Q: What does PBEsol + harmonic transition-state theory on rescaled r2SCAN geometries and vibrations give for B migration by the interstitial mechanism in TaN (P-62m) (at rest B takes a site of N and pushes that atom out, in the fastest direction, along [001], under 1 bar each of B2H6 and H2, as if the solution stayed dilute and no compound formed) (remark: not checked against measurements; one saddle of the network is mostly a move of host atoms, with an assumed prefactor)?
A: The common logarithm of the permeability coefficient in atoms per metre per second at 100 °C is -55.4, the common logarithm of the permeability coefficient in atoms per metre per second at 400 °C is -18.3 and the common logarithm of the permeability coefficient in atoms per metre per second at 800 °C is -0.9.

Q: What does RPBE + harmonic transition-state theory on rescaled r2SCAN geometries and vibrations give for Iᵢ migration in palladium (Fm3̄m, #225) (p(HI) = p(H₂) = 1 bar, assuming a dilute solution and no compound formation) (remark: not checked against measurements; run without spin, though r2SCAN would give the crystal moments; the small cell strains the interstitial, raising its energy; the small cell strains the saddle, raising its energy; one saddle of the network is mostly a move of host atoms, with an assumed prefactor)?
A: The common logarithm of the permeability coefficient in atoms per metre per second at 100 °C is -45.9, the common logarithm of the permeability coefficient in atoms per metre per second at 400 °C is -17.4 and the common logarithm of the permeability coefficient in atoms per metre per second at 800 °C is -4.1.

Q: What does r2SCAN+rVV10 + harmonic transition-state theory on rescaled r2SCAN geometries and vibrations give for P migration by the interstitial mechanism in Pt (Fm-3m) (under 1 bar of P2, as if the solution stayed dilute and no compound formed) (remark: not checked against measurements; run without spin, though r2SCAN would give the crystal moments; the small cell strains the saddle, raising its energy)?
A: The common logarithm of the permeability coefficient in atoms per metre per second at 800 °C is 14.5.

Q: What does r2SCAN+rVV10 + harmonic transition-state theory on rescaled r2SCAN geometries and vibrations give for Cᵢ migration in osmium (P6₃/mmc, #194) (parallel to [001], where diffusion is fastest, CH₄ and H₂ partial pressures of 1 bar each, dilute-solution approximation, ignoring compound formation) (remark: the same calculation in r2SCAN missed its lab check on diffusivities)?
A: The common logarithm of the permeability coefficient in atoms per metre per second at 100 °C is -46.2, the common logarithm of the permeability coefficient in atoms per metre per second at 400 °C is -13.3 and the common logarithm of the permeability coefficient in atoms per metre per second at 800 °C is 2.2.

Q: What does r2SCAN + harmonic transition-state theory give for Arᵢ migration in TiAlN₂ (I4₁/amd, #141) (Ar sitting on an N site, N displaced, fastest direction, in-plane (001), Ar at 1 bar, Henry's-law dilute limit, compound formation neglected) (remark: not checked against measurements; the small cell strains the interstitial, raising its energy; the small cell strains the saddle, raising its energy)?
A: The common logarithm of the permeability coefficient in atoms per metre per second at 100 °C is -210.2, the common logarithm of the permeability coefficient in atoms per metre per second at 400 °C is -109.9 and the common logarithm of the permeability coefficient in atoms per metre per second at 800 °C is -63.3.

Q: What does PBEsol + harmonic transition-state theory on rescaled r2SCAN geometries and vibrations give for Brᵢ migration in pentatitanium trisilicide (P6₃/mcm, #193) (along the fastest direction [001], p(Br₂) = 1 bar, assuming a dilute solution and no compound formation) (remark: not checked against measurements; one saddle of the network is mostly a move of host atoms, with an assumed prefactor)?
A: The common logarithm of the permeability coefficient in atoms per metre per second at 800 °C is 6.3.

Q: What does PBEsol + harmonic transition-state theory on rescaled r2SCAN geometries and vibrations give for Nᵢ migration in iridium oxide (P4₂/mnm, #136) (N on the O sublattice in equilibrium, displaced O ejected, ambient 1 bar of N₂, dilute-limit, compound formation neglected) (remark: not checked against measurements)?
A: The common logarithm of the permeability coefficient in atoms per metre per second at 100 °C is -62.8, the common logarithm of the permeability coefficient in atoms per metre per second at 400 °C is -26.6 and the common logarithm of the permeability coefficient in atoms per metre per second at 800 °C is -9.8.

Q: What does r2SCAN + harmonic transition-state theory give for Brᵢ migration in purple plague (Fm3̄m, #225) (p(HBr) = p(H₂) = 1 bar, assuming a dilute solution and no compound formation) (remark: not checked against measurements; the lowest interstitial has a host atom off its site, which may take a high barrier to reach; in the undisturbed crystal it would dissolve less, bind to vacancies much more strongly and perhaps move faster; the barrier differs much at the rougher settings that chose the path; reaching this path from the most stable site may cost more)?
A: The common logarithm of the permeability coefficient in atoms per metre per second at 100 °C is -40.7, the common logarithm of the permeability coefficient in atoms per metre per second at 400 °C is -14.9 and the common logarithm of the permeability coefficient in atoms per metre per second at 800 °C is -2.8.

Task: estimate the r2SCAN + harmonic transition-state theory result for Iᵢ migration in platinum dialuminide (Fm3̄m, #225) (I on the Pt sublattice in equilibrium, displaced Pt ejected, ambient 1 bar of I2, dilute-limit, compound formation neglected) (remark: not checked against measurements; the lowest interstitial has a host atom off its site, which may take a high barrier to reach; in the undisturbed crystal it would dissolve less, bind to vacancies much more strongly and perhaps move faster).
Answer: common logarithm of the permeability coefficient in atoms per metre per second at 100 °C -48.2, common logarithm of the permeability coefficient in atoms per metre per second at 400 °C -18.5 and common logarithm of the permeability coefficient in atoms per metre per second at 800 °C -4.7

Task: estimate the r2SCAN+rVV10 + harmonic transition-state theory on rescaled r2SCAN geometries and vibrations result for Br migration by the interstitial mechanism in MoN (Pnma) (at rest Br takes a site of N and pushes that atom out, in the fastest direction, along [010], under 1 bar of Br2, as if the solution stayed dilute and no compound formed) (remark: not checked against measurements; the defect's cell may have distorted, which slightly raises its energy; the small cell strains the interstitial, raising its energy; the small cell strains the saddle, raising its energy; the barrier along one axis is at rougher settings; one hop wasn't confirmed by a DFT saddle, so a barrier may be higher; a lower path may have been missed).
Answer: common logarithm of the permeability coefficient in atoms per metre per second at 100 °C -156.3, common logarithm of the permeability coefficient in atoms per metre per second at 400 °C -79.3 and common logarithm of the permeability coefficient in atoms per metre per second at 800 °C -43.5

Q: What does r2SCAN + harmonic transition-state theory give for Sᵢ migration in rhodium silicide (Pnma, #62) (kick-out path with S replacing lattice Si, fastest axis [010], H₂S and H₂ partial pressures of 1 bar each, dilute limit, compound formation neglected) (remark: not checked against measurements)?
A: The common logarithm of the permeability coefficient in atoms per metre per second at 100 °C is -50.4, the common logarithm of the permeability coefficient in atoms per metre per second at 400 °C is -19.2 and the common logarithm of the permeability coefficient in atoms per metre per second at 800 °C is -4.5.

Q: What does PBEsol + harmonic transition-state theory on rescaled r2SCAN geometries and vibrations give for Pᵢ migration in ditantalum nitride (P3̄1m, #162) (stable site: P in place of N, N pushed out, fastest path inside the (001) plane, 1 bar partial pressure of both PH₃ and H₂, dilute, no compound forming) (remark: not checked against measurements; the lowest interstitial has a host atom off its site, which may take a high barrier to reach; in the undisturbed crystal it would dissolve less, bind to vacancies more strongly and perhaps move faster; one saddle of the network is mostly a move of host atoms, with an assumed prefactor; reaching this path from the most stable site may cost more)?
A: The common logarithm of the permeability coefficient in atoms per metre per second at 100 °C is -41.7, the common logarithm of the permeability coefficient in atoms per metre per second at 400 °C is -13.1 and the common logarithm of the permeability coefficient in atoms per metre per second at 800 °C is 0.3.

Q: What does r2SCAN+rVV10 + harmonic transition-state theory on rescaled r2SCAN geometries and vibrations give for Fᵢ migration in tungsten mononitride (Pm3̄m, #221) (F on the N sublattice in equilibrium, displaced N ejected, ambient 1 bar of F₂, dilute-limit, compound formation neglected) (remark: not checked against measurements; the lowest interstitial has a host atom off its site, which may take a high barrier to reach; in the undisturbed crystal it would dissolve less, bind to vacancies much more strongly and perhaps move faster; a lower path may have been missed; reaching this path from the most stable site may cost more; beyond the dilute limit, so only a formal value)?
A: The common logarithm of the permeability coefficient in atoms per metre per second at 400 °C is -7.9 and the common logarithm of the permeability coefficient in atoms per metre per second at 800 °C is 1.9.

Q: What does r2SCAN + harmonic transition-state theory give for Cᵢ migration in Ru₂Al₃ (I4/mmm, #139) (parallel to [001], where diffusion is fastest, CH₄ and H₂ partial pressures of 1 bar each, dilute-solution approximation, ignoring compound formation) (remark: not checked against measurements)?
A: The common logarithm of the permeability coefficient in atoms per metre per second at 100 °C is -34.6, the common logarithm of the permeability coefficient in atoms per metre per second at 400 °C is -6.7 and the common logarithm of the permeability coefficient in atoms per metre per second at 800 °C is 6.6.

Q: What does RPBE + harmonic transition-state theory on rescaled r2SCAN geometries and vibrations give for Brᵢ migration in Ni₂Al₃ (P3̄m1, #164) (Br on the Ni site with that Ni atom displaced, fastest direction, in the (001) plane, 1 bar Br₂, dilute limit, no compound formation) (remark: not checked against measurements; the lowest interstitial has a host atom off its site, which may take a high barrier to reach; one saddle of the network is mostly a move of host atoms, with an assumed prefactor; reaching this path from the most stable site may cost more)?
A: The common logarithm of the permeability coefficient in atoms per metre per second at 100 °C is -38.8, the common logarithm of the permeability coefficient in atoms per metre per second at 400 °C is -13.7 and the common logarithm of the permeability coefficient in atoms per metre per second at 800 °C is -2.0.

Task: estimate the r2SCAN+rVV10 + harmonic transition-state theory on rescaled r2SCAN geometries and vibrations result for Arᵢ migration in Mo₃Al (Pm3̄n, #223) (argon pressure of 1 bar, dilute limit assumed, ignoring compound formation) (remark: not checked against measurements).
Answer: common logarithm of the permeability coefficient in atoms per metre per second at 100 °C -160.6, common logarithm of the permeability coefficient in atoms per metre per second at 400 °C -82.4 and common logarithm of the permeability coefficient in atoms per metre per second at 800 °C -46.1

Q: What does PBEsol + harmonic transition-state theory on rescaled r2SCAN geometries and vibrations give for Pᵢ migration in hafnium nitride (Fm3̄m, #225) (P on the N sublattice in equilibrium, displaced N ejected, ambient 1 bar of P2, dilute-limit, compound formation neglected) (remark: not checked against measurements; the small cell strains the interstitial, raising its energy; the small cell strains the saddle, raising its energy)?
A: The common logarithm of the permeability coefficient in atoms per metre per second at 100 °C is -93.4, the common logarithm of the permeability coefficient in atoms per metre per second at 400 °C is -43.8 and the common logarithm of the permeability coefficient in atoms per metre per second at 800 °C is -20.7.

Task: estimate the PBEsol + harmonic transition-state theory on rescaled RPBE geometries and vibrations result for Pᵢ migration in nickel (Fm3̄m, #225) (FM, p(PH₃) = p(H₂) = 1 bar, dilute limit assumed, compound formation neglected) (remark: not checked against measurements).
Answer: common logarithm of the permeability coefficient in atoms per metre per second at 100 °C -5.6, common logarithm of the permeability coefficient in atoms per metre per second at 400 °C 7.5 and common logarithm of the permeability coefficient in atoms per metre per second at 800 °C 13.7

Q: What does r2SCAN+rVV10 + harmonic transition-state theory on rescaled r2SCAN geometries and vibrations give for Oᵢ migration in molybdenum phosphide (P6̄m2, #187) (direction of maximum diffusivity, only weakly anisotropic, in 1 bar O₂, extrapolated from the dilute limit ignoring compound formation) (remark: not checked against measurements)?
A: The common logarithm of the permeability coefficient in atoms per metre per second at 100 °C is -16.2, the common logarithm of the permeability coefficient in atoms per metre per second at 400 °C is -0.8 and the common logarithm of the permeability coefficient in atoms per metre per second at 800 °C is 6.4.

Task: estimate the r2SCAN+rVV10 + harmonic transition-state theory on rescaled r2SCAN geometries and vibrations result for F migration by the interstitial mechanism in TaB2 (P6/mmm) (in the fastest direction, within the (001) plane, under 1 bar each of HF and H2, as if the solution stayed dilute and no compound formed) (remark: not checked against measurements; the real crystal is probably full of vacancies, unlike this ideal one).
Answer: common logarithm of the permeability coefficient in atoms per metre per second at 100 °C -68.2, common logarithm of the permeability coefficient in atoms per metre per second at 400 °C -30.1 and common logarithm of the permeability coefficient in atoms per metre per second at 800 °C -12.4

Q: What does RPBE + harmonic transition-state theory on rescaled r2SCAN geometries and vibrations give for Brᵢ migration in tantalum carbide (Fm3̄m, #225) (Br on the C sublattice in equilibrium, displaced C ejected, ambient 1 bar of Br₂, dilute-limit, compound formation neglected) (remark: not checked against measurements; the small cell strains the interstitial, raising its energy; the small cell strains the saddle, raising its energy; a lower path may have been missed)?
A: The common logarithm of the permeability coefficient in atoms per metre per second at 100 °C is -184.7, the common logarithm of the permeability coefficient in atoms per metre per second at 400 °C is -94.7 and the common logarithm of the permeability coefficient in atoms per metre per second at 800 °C is -53.0.

Q: What does PBEsol + harmonic transition-state theory on rescaled r2SCAN geometries and vibrations give for N migration by the interstitial mechanism in Ta2AlC (P63/mmc) (in the fastest direction, within the (001) plane, under 1 bar of N2, as if the solution stayed dilute and no compound formed) (remark: not checked against measurements; one saddle of the network is mostly a move of host atoms, with an assumed prefactor; beyond the dilute limit, so only a formal value)?
A: The common logarithm of the permeability coefficient in atoms per metre per second at 100 °C is 3.6, the common logarithm of the permeability coefficient in atoms per metre per second at 400 °C is 9.9 and the common logarithm of the permeability coefficient in atoms per metre per second at 800 °C is 12.9.

Q: What does r2SCAN + harmonic transition-state theory give for Brᵢ migration in rhodium aluminide (Pm3̄m, #221) (p(HBr) = p(H₂) = 1 bar, assuming a dilute solution and no compound formation) (remark: not checked against measurements; the small cell strains the interstitial, raising its energy; the small cell strains the saddle, raising its energy)?
A: The common logarithm of the permeability coefficient in atoms per metre per second at 100 °C is -128.2, the common logarithm of the permeability coefficient in atoms per metre per second at 400 °C is -63.5 and the common logarithm of the permeability coefficient in atoms per metre per second at 800 °C is -33.4.

Task: estimate the PBEsol + harmonic transition-state theory on rescaled r2SCAN geometries and vibrations result for Iᵢ migration in aluminum (Fm3̄m, #225) (resting configuration: I substitutes for Al and expels it, in 1 bar HI + 1 bar H₂, ideal dilute solution without compound formation) (remark: not checked against measurements; the small cell strains the interstitial, raising its energy; the small cell strains the saddle, raising its energy; one saddle of the network is mostly a move of host atoms, with an assumed prefactor; a lower path may have been missed; reaching this path from the most stable site may cost more).
Answer: common logarithm of the permeability coefficient in atoms per metre per second at 100 °C -67.1, common logarithm of the permeability coefficient in atoms per metre per second at 400 °C -29.7 and common logarithm of the permeability coefficient in atoms per metre per second at 800 °C -12.3

Q: What does r2SCAN + harmonic transition-state theory give for Brᵢ migration in tantalum (Im3̄m, #229) (p(Br₂) = 1 bar, dilute-solution approximation, compound formation neglected) (remark: not checked against measurements)?
A: The common logarithm of the permeability coefficient in atoms per metre per second at 100 °C is -43.3, the common logarithm of the permeability coefficient in atoms per metre per second at 400 °C is -16.4 and the common logarithm of the permeability coefficient in atoms per metre per second at 800 °C is -3.8.

Task: estimate the r2SCAN+rVV10 + harmonic transition-state theory on rescaled r2SCAN geometries and vibrations result for Sᵢ migration in dititanium nitride (P4₂/mnm, #136) (kick-out configuration with S in place of N at the energy minimum, transport along the fastest axis [001], H₂S/H₂ atmosphere with 1 bar of each gas, hypothetical dilute solution with no compound forming) (remark: not checked against measurements; the lowest interstitial has a host atom off its site, which may take a high barrier to reach; in the undisturbed crystal it would dissolve less, bind to vacancies more strongly and perhaps move faster; one saddle of the network is mostly a move of host atoms, with an assumed prefactor; reaching this path from the most stable site may cost more; beyond the dilute limit, so only a formal value).
Answer: common logarithm of the permeability coefficient in atoms per metre per second at 100 °C 12.6, common logarithm of the permeability coefficient in atoms per metre per second at 400 °C 15.5 and common logarithm of the permeability coefficient in atoms per metre per second at 800 °C 17.0

Q: What does PBEsol + harmonic transition-state theory on rescaled r2SCAN geometries and vibrations give for Bᵢ migration in vanadium (Im3̄m, #229) (p(B₂H₆) = p(H₂) = 1 bar, assuming a dilute solution and no compound formation) (remark: the same calculation in r2SCAN missed its lab check on diffusivities; run without spin, though r2SCAN would give the crystal moments; beyond the dilute limit, so only a formal value)?
A: The common logarithm of the permeability coefficient in atoms per metre per second at 100 °C is 20.2, the common logarithm of the permeability coefficient in atoms per metre per second at 400 °C is 23.9 and the common logarithm of the permeability coefficient in atoms per metre per second at 800 °C is 25.7.

Task: estimate the r2SCAN + harmonic transition-state theory result for N migration by the interstitial mechanism in Ag (Fm-3m) (under 1 bar of N2, as if the solution stayed dilute and no compound formed) (remark: this method missed its lab check on diffusivities).
Answer: common logarithm of the permeability coefficient in atoms per metre per second at 100 °C -33.1, common logarithm of the permeability coefficient in atoms per metre per second at 400 °C -10.2 and common logarithm of the permeability coefficient in atoms per metre per second at 800 °C 0.6

Task: estimate the r2SCAN+rVV10 + harmonic transition-state theory on rescaled r2SCAN geometries and vibrations result for Clᵢ migration in trinickel aluminide (Pm3̄m, #221) (p(HCl) = p(H₂) = 1 bar, assuming a dilute solution and no compound formation) (remark: not checked against measurements; run without spin, though r2SCAN would give the crystal moments; the small cell strains the interstitial, raising its energy; the small cell strains the saddle, raising its energy).
Answer: common logarithm of the permeability coefficient in atoms per metre per second at 100 °C -65.8, common logarithm of the permeability coefficient in atoms per metre per second at 400 °C -28.6 and common logarithm of the permeability coefficient in atoms per metre per second at 800 °C -11.3

Task: estimate the r2SCAN+rVV10 + harmonic transition-state theory on rescaled r2SCAN geometries and vibrations result for Cl migration by the interstitial mechanism in Ni2Si (Pnma) (in the fastest direction, along [010], under 1 bar each of HCl and H2, as if the solution stayed dilute and no compound formed) (remark: not checked against measurements; the small cell strains the interstitial, raising its energy; the small cell strains the saddle, raising its energy; an unconverged hop may be higher).
Answer: common logarithm of the permeability coefficient in atoms per metre per second at 100 °C -84.8, common logarithm of the permeability coefficient in atoms per metre per second at 400 °C -39.4 and common logarithm of the permeability coefficient in atoms per metre per second at 800 °C -18.3

Task: estimate the RPBE + harmonic transition-state theory on rescaled r2SCAN geometries and vibrations result for Bᵢ migration in cobalt monosilicide (P2₁3, #198) (p(B₂H₆) = p(H₂) = 1 bar, assuming a dilute solution and no compound formation) (remark: not checked against measurements).
Answer: common logarithm of the permeability coefficient in atoms per metre per second at 100 °C -26.5, common logarithm of the permeability coefficient in atoms per metre per second at 400 °C -2.2 and common logarithm of the permeability coefficient in atoms per metre per second at 800 °C 9.1

Q: What does r2SCAN + harmonic transition-state theory give for Cl migration by the interstitial mechanism in TiSi2 (Cmcm) (on the way Cl takes a site of Si and pushes that atom out, in the fastest direction, along [001], under 1 bar each of HCl and H2, as if the solution stayed dilute and no compound formed) (remark: not checked against measurements; one hop wasn't confirmed by a DFT saddle, so a barrier may be higher; reaching this path from the most stable site may cost more)?
A: The common logarithm of the permeability coefficient in atoms per metre per second at 100 °C is -89.2, the common logarithm of the permeability coefficient in atoms per metre per second at 400 °C is -41.7 and the common logarithm of the permeability coefficient in atoms per metre per second at 800 °C is -19.6.